{"compound": "Ag6AsPO8", "space_group": "P23", "method": "DFT-PBE", "volume [Å³/atom]": 14.7}
{"compound": "MgHgSeTe", "space_group": "P3m1", "system": "(11-20) surface, 8.9 Å film", "method": "DFT-PBEsol", "ionization potential [eV]": 5.70}
{"compound": "Li3AgCl3Br", "space_group": "I4mm", "system": "(100) surface, 10.3 Å film", "method": "HSE03", "electron affinity [eV]": 2.80}
{"compound": "alpha-PbF2", "space_group": "Pnma", "system": "(010) surface, 5.8 Å film", "method": "DFT-PBEsol", "ionization potential [eV]": 6.14}